Computed values

rhombohedral Ti$_{2}$Mo$_{5}$ (R$\bar{3}$m, #166), (0001) surface, 6.4 Å film
functional: PBEsol
density of states within about 0.2 eV of the Fermi level: 1.600 states/eV per atom

monoclinic RaPtBr$_{5}$Cl (Cm, #8)
functional: HSE06
energy of mixing from RaPtCl6 and RaPtBr6 in the R-3m structure: 1.450 meV/atom